First-principles data

[DFT-r2SCAN] wurtzite AlN in P6_3mc, hexagonal, Ti–Zr defect pair (Ti_Al–Zr_Al), charge -2 (remark: such values missed their lab check): initial-state N 1s binding-energy shift from the perfect crystal (one atom 4.1 Å from the defect's centre) = -0.38 eV
[DFT-r2SCAN] wurtzite GaN in P63mc, F on N's site next to Sc on Ga's site, charge +2 (remark: such values missed their lab check): initial-state N 1s binding-energy shift from the perfect crystal (mean over 2 atoms 2.6 Å from the defect's centre, the lower in value of 2 sorts there) = 0.35 eV, initial-state N 1s binding-energy shift from the perfect crystal (one atom 2.6 Å from the defect's centre, the higher in value of 2 sorts there) = 0.43 eV, initial-state N 1s binding-energy shift from the perfect crystal (one atom 3.0 Å from the defect's centre) = 1.12 eV, initial-state N 1s binding-energy shift from the perfect crystal (mean over 4 atoms 3.3 Å from the defect's centre) = 1.01 eV, initial-state N 1s binding-energy shift from the perfect crystal (mean over 2 atoms 3.7 Å from the defect's centre) = 0.95 eV, initial-state N 1s binding-energy shift from the perfect crystal (mean over 2 atoms 4.0 Å from the defect's centre) = 0.94 eV
[DFT-r2SCAN] hexagonal BN, B–vacancy defect pair (B_N–V_N), at the measured lattice, charge +1 (remark: such values missed their lab check): initial-state N 1s binding-energy shift from the perfect crystal (one atom 3.6 Å from the defect's centre) = 1.29 eV, initial-state N 1s binding-energy shift from the perfect crystal (one atom 3.8 Å from the defect's centre) = 0.62 eV